DFT results

[MACE-MPA-0 (machine-learned potential)] tetragonal Cd5SeTe4 (I-4m2, No. 119): compression modulus = 34 GPa
[DFT-r2SCAN] Nb2VMo5 (I4/mmm): ΔEf = -0.10 eV per atom
[DFT-PBEsol] BaCaMg4Au6 (I4/mmm): ΔEf = -0.57 eV per atom
[DFT-r2SCAN] PtNi2Ge4 (R-3m): average volume per atom = 15.3 Å3/atom
[PET-MAD-S 1.6 (machine-learned potential)] tetragonal ZnGa3Al12 (P4/mmm, No. 123), Ge replacing Al (GeAl) (site 3 of 5), 1 of 24 replaced: energy of substitution = 0.57 eV
[HISS] InGa3BP5 (R3m), (11-20) surface, 5.7 Å film (remark: doubtful: the cells may differ in a second way, such as a distortion that only some of them made, so their differences needn't come from the stated change): ionization potential = 5.48 eV
[DFT (LDA)] rhombohedral MgTi3O6 (11-20) surface (R-3, No. 148), film thickness 7.7 Å: calculated Eg^dir = 0.313 eV
[DFT-r2SCAN] Hf2ZrTiO8 (P-42m), neutral Hf vacancy, 24-atom cell: mean outward relaxation of the nearest neighbours around the defect = 0.278 Å, maximum host-atom displacement = 0.336 Å
[DFT-r2SCAN] CaPtAs (P-6m2), (11-20) surface, 4.2 Å film: surface energy = 0.90 J m-2
[DFT-PBEsol] SrSiO3 (P-1): ΔEf = -3.08 eV per atom [measured: SrSiO3 (C2/c): formation enthalpy -1633.9 kJ/mol, or -3.3868 eV/atom (298 K)]
[DFT-PBEsol] Nb4InB2P (P-6m2): N(E) within ~0.2 eV of EF = 0.233 states/eV per atom, Hill shear modulus = 109.4 GPa, Young's modulus (Voigt–Reuss–Hill average) = 272.6 GPa, C11 = 296.1 GPa, C12 = 117.9 GPa, C13 = 117.5 GPa
[revTPSS] AgBr, (110) film, about 14 Å thick: electron affinity χ = 4.45 eV
[r2SCAN+D3(BJ)] tetragonal CaPd2In7 (I4/mmm, No. 139), neutral In vacancy (VIn) (10-fold site), 30-atom simulation cell: N(E) within ~0.4 eV of EF = 0.398 states/eV per atom
[MACE-MPA-0 (machine-learned potential)] orthorhombic Ti5NbIr6 (Immm, No. 71), neutral N interstitial (N_i), 24-atom host supercell, chemical potentials taken from the elemental phases: E_form = -0.78 eV
[DFT-r2SCAN] cubic SrPd4Ag (F-43m, No. 216), Ca replacing Sr (CaSr), 1 of 4 replaced: N(E) within ~0.4 eV of EF = 0.563 states/eV per atom
[DFT-r2SCAN] Co3Si (I4/mmm): N(E) within ~0.2 eV of EF = 1.066 states/eV per atom, mean Fermi speed = 2.398 10⁵ m/s, electron spin polarization in an energy window around EF = -69.27 %, largest on-site spin moment = 1.596 μB